{"compound": "amorphous InGaZnO4 surface model (OH coverage = 6.9 nm⁻²)", "system": "band of the umbrella of CH3 bonded to Ga (one mode per cell) at the reacting site after the step O-GaMe2* + H2O → O-GaMe(OH)* + CH4 (earlier: GaMe3 binds at O-H and loses Me as CH4), 1.2 nm² cell", "method": "PBEsol", "remark": "not checked against measurements; one small patch, and a learned potential made the glass; the product may have lower forms; rough, from few k-points", "per-cell infrared absorption intensity summed over x and y in the surface plane [km/mol]": 0.1}
{"compound": "Si3Ge (P-4m2) with Tl on 3.12% of the Ge sites (3.8×10²⁰ cm⁻³)", "system": "ordered alloy, periodic array of neutral dopants, at the undoped r2SCAN lattice, no spin-orbit coupling", "method": "r²SCAN", "remark": "not checked against measurements", "doping-induced shift of the lowest sublevel of the split valence band edge [eV]": -0.366, "VBM spectral weight (lowest split component) [%]": 21, "energy of the second-lowest VBM-derived level in the doped crystal relative to the undoped VBM [eV]": 0.159, "second-lowest-sublevel spectral weight of the split valence band edge Ev [%]": 78}
{"compound": "Mo3Si", "space_group": "Pm-3n", "system": "antimony diffusion by exchange with a vacancy, on Mo's site, paired with a vacancy of Mo", "method": "r²SCAN", "q_Bader(Sb) at the transition state [e]": -0.60, "transition-state antimony magnetic moment [Bohr magnetons]": 0, "saddle-point relaxation volume [Å3]": 4.2, "minimum Sb-Mo distance at the transition state [angstrom]": 2.54, "minimum Sb-Si distance at the transition state [angstrom]": 3.21}
{"compound": "hydroxylated wurtzite ZnO(0001), with 5.6 bridging OH per nm²", "system": "Cl atom (bonded to Zn of the surface) of reacted SiH2Cl2 (split into ClH2Si (on O) and Cl (on Zn)), coverage 0.92 per nm²", "method": "r2SCAN ΔSCF on r2SCAN+rVV10 geometries", "remark": "its lab check passed, but had no case like this; the slab has an unscreened polarization field; the slab's own field lowers the top's lines by roughly 0.2 eV against the substrate's; other products may be lower", "Cl 2p3/2 binding energy (referenced to the vacuum level of the adsorbate-free surface, calibrated to one measured line) [eV]": 201.52}
{"compound": "Mo solute atom in the Σ9 (221)/[1-10] symmetric tilt GB of face-centred cubic Rh", "system": "one solute atom per 0.87 nm²", "method": "PBEsol", "remark": "the same calculation in r2SCAN missed its lab check", "min E_seg vs. substitutional solute in bulk Rh (E_seg < 0: segregation favored) [eV]": -0.16}
{"compound": "polar Pca2₁ HfO2 with cation-site fractions of 6.25% Sc and 3.12% Mo", "system": "stress-free, one quasi-random Hf29Sc2MoO64 cell, uniform polarization reversal with the polar and spacer layers swapping roles", "method": "LDA", "remark": "not checked against measurements", "relative energy of the reversed state (initial state = 0, dopants not redistributed) [meV per formula unit]": 1.3, "Ps along c (ΔP/2) [μC/cm²]": 56.9}
{"compound": "the reaction Al(CH3CH(CH2)CH3)(Me-amd)* → Al(Me-amd)* + CH3CH(CH2)CH3* on Al/Cu-terminated θ-CuAl2(101)", "system": "Me-amd: N,N'-dimethylacetamidinate", "method": "RPBE//rev-vdW-DF2", "remark": "this method puts whole depositions too far uphill", "reaction energy for separately adsorbed reactants and products [eV]": 0.04}
{"compound": "Ni2Si", "space_group": "Pnma", "system": "cobalt diffusion by exchange with a vacancy, on Ni's site, paired with a vacancy of Ni, axes b < a < c", "method": "PBEsol on r2SCAN geometries", "remark": "not checked against measurements", "solute–vacancy binding enthalpy at 0 K (positive when the pair is bound) [eV]": 0.01}
{"compound": "amorphous In-Zn mixed oxide with a molar In-to-Zn ratio of 1:2", "system": "Zn atom (bonded to 4 O; 2.73 Å from the defect) at an O vacancy (charge 0; the missing O was bonded to 1 In and 3 Zn; nearest metals Zn at 1.7 Å, Zn at 1.8 Å, In at 2.2 Å, Zn at 2.7 Å and In at 3.0 Å)", "method": "r²SCAN", "remark": "not checked against measurements; a learned potential made the glass; it may ionize in a larger cell; includes a lasting rearrangement of the glass; with the core hole its sign may differ", "initial-state zinc 1s core-electron binding energy minus its mean value in the film without defects [eV]": -0.06, "initial-state Zn 1s core-level shift (CLS) from the same atom's binding energy in the pristine structure [eV]": 0.04}
{"compound": "gas-phase abstraction Ru(cymene)(chd) + CH3 → Ru(cyclo[CH2CHCHCHCHCH])(cymene) + CH4", "system": "chd: 1,3-cyclohexadiene, cymene: p-cymene", "method": "r2SCAN-D4//ωB97X-D3(BJ)", "remark": "the same calculation in ωB97M-V missed its lab check on transition metals' reaction enthalpies", "enthalpy of reaction at 298 K [kJ mol⁻¹]": -76.1}
{"compound": "bare (110) face of InP", "system": "surface In atom (bonded to 3 P, and to O of the adsorbate; 0.4 Å below the adsorbate-free surface's top heavy atom) beside reacted H2O2 (split into O (on P) and H2O (on In)), coverage 0.68 per nm²", "method": "HSE06 ΔSCF on r2SCAN+rVV10 geometries", "remark": "its lab check passed, but had no case like this; its calibration, in a metal, may not carry over; other products may be lower", "In 3d5/2 binding energy (referenced to the vacuum level of the adsorbate-free surface, calibrated to one measured line) [eV]": 449.16}
{"compound": "amorphous InGaZnO_x (In/Ga/Zn molar ratio 2/3/1)", "system": "O atom (bonded to 3 In and 1 Ga; 4.00 Å from the defect) at interstitial H (charge -1; as a hydroxyl; nearest metals Ga at 2.6 Å, Ga at 2.6 Å, Ga at 2.8 Å, Ga at 3.4 Å and Zn at 3.4 Å)", "method": "LAK on r2SCAN geometries", "remark": "such values missed their lab check; a learned potential made the glass; it may ionize in a larger cell; metals trap two of the electrons, and in HSE06 such forms are almost never as stable as charge +1; the sign means little, as η is near 1", "nuclear quadrupole coupling constant C_Q of ¹⁷O [MHz]": 2.57}
{"compound": "alpha-Al2O3", "space_group": "R-3c", "system": "carbon incorporated on the aluminum sublattice neighboring lanthanum incorporated on the aluminum sublattice (CAl–LaAl), in its lowest form at each charge", "method": "HSE06", "remark": "the supercell may bias an open shell's anisotropy; not checked against measurements", "P_min (q = 0), lowest principal value of the elastic dipole tensor Pij (P > 0 for expansion) [eV]": 18.3, "P2 (q = 0), elastic dipole tensor eigenvalue with P1 ≤ P2 ≤ P3 (positive for expansion) [eV]": 31.0, "highest principal component of the elastic dipole tensor, P_max (charge state 0, positive for expansion of the host) [eV]": 48.1}
{"compound": "fluorinated (111) surface of cubic bixbyite In2O3, 3.4 F atoms/nm²", "system": "reaction In(NH2)* + 2 F* → In vacancy + InF2(NH2)(g) at a top In atom (originally bonded to 3 O and 3 F), 1.78 nm² cell", "method": "RPBE//r2SCAN+rVV10", "remark": "not checked against measurements", "ΔE_des of the etch product [eV]": 3.59}
{"compound": "unpassivated Pt(111) surface", "system": "reaction W(CO)5* → W(CO)4* + CO* (further dissociation; following W(CO)6 → W(CO)5* + CO*; the grafted W is bonded to four Pt of the surface), 1.07 nm² cell", "method": "rev-vdW-DF2//r2SCAN+rVV10", "remark": "not checked against measurements; its electronic state is in doubt", "activation energy [eV]": 0.21, "reverse activation barrier Ea(rev) [eV]": 0.11}
{"compound": "AlH(CH3)2* → AlH(CH3)* + CH3* on the (110) face of IrAl, Al/Ir-terminated, with 9.8 F nm⁻² preadsorbed", "system": "1.02 nm² cell", "method": "harmonic transition-state theory on rev-vdW-DF2", "remark": "this method missed its lab check on clean surfaces' barriers; the surface itself rearranges; the layer rearranges into a higher form than its reference, and a lower one may exist; an adsorbed state may be short-lived; the layer has a lower arrangement that the search missed; the saddle has no imaginary mode on a rigid slab; the search may have missed a lower arrangement of the layer; may include a further rebuilding of the surface", "log10 of the backward rate constant in site⁻¹ s⁻¹ at 300 °C and unit coverages": 7.1}
{"compound": "hexagonal La2O3", "system": "scandium incorporated on the lanthanum sublattice (ScLa), charge -1, spin 1/2, about Cs symmetry, nucleus: La with 7 O at 2.36 to 2.84 Å, 5.34 Å from the atom with the most spin", "method": "DD-PBE0 on HSE06 geometries", "remark": "the cell is far too small for this state", "integrated spin magnetization in the atom's Voronoi volume [electrons]": 0.061}
{"compound": "rhombohedral perovskite AlLaO3", "system": "iron incorporated on the aluminum sublattice (FeAl), net spin 4 μB at charge +1 and 5 μB at charge 0", "method": "r²SCAN", "remark": "such energies were too low in their lab check", "vertical emission energy for radiative electron capture at charge state +1 [eV]": 2.32, "E_abs for hole photoemission to the valence band from q = +1 (vertical) [eV]": 2.07}
{"compound": "Ge(111), with one H on each top Ge atom", "system": "etch step (*Ge)GeI3 + I2(g) → *GeI + GeI4(g) (I2 breaking the last Ge-Ge back bond; once the site has reacted with 2 HI), 1.25 nm² cell", "method": "rev-vdW-DF2//r2SCAN+rVV10", "remark": "not checked against measurements", "adsorption energy before reaction (negative if bound) [eV]": -0.61, "ΔE_rxn (separated reactants → separated products) [eV]": -0.91}
{"compound": "amorphous Ga-Zn mixed oxide with a molar Ga-to-Zn ratio of 1:1", "system": "Ga atom (bonded to 5 O; 3.89 Å from the defect) at an O vacancy (charge 0; the missing O was bonded to 1 Ga and 2 Zn; nearest metals Ga at 1.4 Å, Zn at 1.5 Å, Zn at 1.8 Å, Ga at 3.3 Å and Ga at 3.4 Å)", "method": "r²SCAN", "remark": "such values missed their lab check; a learned potential made the glass", "⁷¹Ga quadrupolar coupling constant C_Q [MHz]": 17.6, "quadrupole asymmetry parameter η": 0.51}
{"compound": "amorphous Ga-Zn mixed oxide with a molar Ga-to-Zn ratio of 1:2", "system": "O atom (bonded to 1 Ga and 3 Zn at 1.88 to 2.13 Å), defect-free, quenched sample 7", "method": "HSE06 on r2SCAN geometries", "remark": "such values missed their lab check; a learned potential made the glass", "nuclear quadrupole coupling constant C_Q of ¹⁷O [MHz]": 3.44}
{"compound": "a Si dangling bond (backed by three Si) with added Br near the interface of HfO2 on Si(001)", "system": "0.6 Å into the Si from interface 1, the upper (001) face of Si against HfO2", "method": "HSE06", "remark": "one site in one model; a nearby site is lower; a lower state of another sort isn't counted; the site was built around H, so may be tight; a lower structure may be missing; not checked against measurements", "binding energy relative to an isolated Br atom with the Fermi level at the Si valence band maximum (positive = bound) [eV]": 2.12}
{"compound": "transition state of the gas-phase abstraction Ir(Me-amd)(CO)2 + NH2 → Ir(CH3NC(CH3)NCH2)(CO)2 + NH3", "system": "doublet path; Me-amd: N,N'-dimethylacetamidinate", "method": "ωB97X-D3(BJ)", "imaginary frequency ν‡ (absolute value) [cm⁻¹]": 493, "bond length d_Ir–N of the additional bond between the two reacting species [angstrom]": 2.06, "Mayer bond order for the additional inter-reactant Ir-N bond": 0.70, "Σq_Hirshfeld (atoms of reactant 1) [e]": 0.10, "spin density summed over the first reactant's atoms": 0.88}
{"compound": "amorphous Ga-Zn oxide (Ga:Zn = 1:5)", "system": "O atom (neighbours Zn at 1.96 Å (which has 4 O), Zn at 1.99 Å (3 O), Zn at 2.06 Å (4 O), Zn at 2.10 Å (5 O); 2.49 Å from the defect) at an O vacancy (charge 0; the missing O was bonded to 1 Ga and 2 Zn; nearest metals Zn at 1.6 Å, Zn at 1.6 Å, Ga at 1.6 Å, Zn at 3.2 Å and Zn at 3.4 Å)", "method": "HSE06 ΔSCF on r2SCAN geometries", "remark": "not checked against measurements; a learned potential made the glass", "oxygen 1s core-level binding energy minus its mean value in the film without defects [eV]": -0.42}